Ba1 Co1 La1 O4 [I4mm]; AM05; average DOS within approximately ±0.2 eV of the Fermi level 0.391 states/eV per atom; spin polarization P close to the Fermi level -67.49 %; highest spin magnetic moment among all atomic sites 1.905 Bohr magnetons